{"compound": "PrCd(100) [Pm-3m]/Ba3Nb2O8(01-12) [R-3m] stack", "method": "r2SCAN+rVV10", "shortest distance across [Å]": 2.25, "interface dipole [eV]": 0.942}
{"compound": "Fm-3m HoS(100) on I-42d CuAlTe2(103), fit 2", "method": "r2SCAN+rVV10 with HSE06 band edges", "remark": "this method failed a lab check: a barrier's change between two metals on one substrate; 4f levels left out", "electron barrier [eV]": 1.34, "hole barrier [eV]": 0.768}
{"compound": "Au(100) [Fm-3m]/Mo2B(211) [I4/mcm] stack", "method": "r2SCAN+rVV10", "work of separation [J/m²]": 3.20, "shortest distance across [Å]": 2.16, "contact potential [eV]": 0.384}
{"compound": "SiC2N4(100) [Pn-3m]/YNiSb(110) [F-43m] interface, coincidence cell 2", "method": "r2SCAN+rVV10 with HSE06 band edges", "valence offset (film less substrate) [eV]": -3.01, "conduction offset (film less substrate) [eV]": 2.15}
{"compound": "Pm-3m NdCd(110) on Pmc21 InGaN2(100) [wurtzite (11-20)]", "method": "r2SCAN+rVV10 with HSE06 band edges", "remark": "this method failed a lab check: a barrier's change between two metals on one substrate; 4f levels left out", "electron barrier [eV]": 0.358, "hole barrier [eV]": 1.24}
{"compound": "In0.1875Al0.75Ga0.0625As0.375P0.625–In0.5Ga0.5As0.8125P0.1875 heterointerface, coherently strained to (001)-oriented GaAs", "method": "HSE06 with spin–orbit coupling", "electron barrier from the first layer into the second [eV]": -0.274, "hole barrier from the first layer into the second [eV]": -0.746, "theoretical first layer's gap [eV]": 2.00, "theoretical second layer's gap [eV]": 0.976}
{"compound": "CuAl(11-2) [C2/m]/ZrO2(110) [Fm-3m] stack", "method": "r2SCAN+rVV10", "remark": "this method failed a lab check: work of separation", "work of separation [J/m²]": 1.56}
{"compound": "Nb3Pt(100) [Pm-3n]/TlF3(101) [Pnma] stack", "method": "r2SCAN+rVV10", "remark": "this method failed a lab check: work of separation", "work of separation [J/m²]": 4.76}
{"compound": "Cmcm NiB(110) on R-3m LaCuO2(01-12)", "method": "r2SCAN+rVV10", "shortest distance across [Å]": 1.93, "interface dipole [eV]": 1.42}
{"compound": "vertical PtS2/WSi2N4 heterostructure of monolayers", "method": "r2SCAN+rVV10 with HSE06 band edges", "electron barrier from the lower sheet into the upper [eV]": -1.31}
{"compound": "Cu(110) [Fm-3m]/CaSO4(001) [Cmcm] stack, coincidence cell 3", "method": "r2SCAN+rVV10 with HSE06 band edges", "remark": "this method failed a lab check: a barrier's change between two metals on one substrate", "electron barrier [eV]": 3.54, "hole barrier [eV]": 4.68}
{"compound": "F-43m SiC(110) on R-3m RbHoO2(10-14), fit 2", "method": "r2SCAN+rVV10 with HSE06 band edges", "remark": "4f levels left out", "valence offset (film less substrate) [eV]": 1.47, "conduction offset (film less substrate) [eV]": -1.37}
{"compound": "ZnSnF6(11-20) [R-3]/BaTiO3(100) [Amm2] interface", "method": "r2SCAN+rVV10 with HSE06 band edges", "valence offset (film less substrate) [eV]": -2.74, "conduction offset (film less substrate) [eV]": 0.0737}
{"compound": "Ca4Al6O13(100) [I-43m]/BaSnO3(100) [Pm-3m] interface", "method": "r2SCAN+rVV10 with HSE06 band edges", "valence offset (film less substrate) [eV]": -0.348, "conduction offset (film less substrate) [eV]": 2.66}
{"compound": "Ag2SeO4(001) [Fddd]/LiO(0001) [P63/mmc] stack", "method": "r2SCAN+rVV10", "work of separation [J/m²]": 0.770, "shortest distance across [Å]": 1.89, "interface dipole [eV]": 2.21}
{"compound": "CdTe(110) [F-43m]/RbNdSe2(10-14) [R-3m] stack", "method": "r2SCAN+rVV10", "work of separation [J/m²]": 0.386, "shortest distance across [Å]": 2.72, "interface dipole [eV]": 0.874}